GLLB-SC predicts that indium gallium oxide (InGaO₃) in R3c (remark: doubtful) has a directionally averaged hole effective mass (harmonic mean) of 1.804 m_0.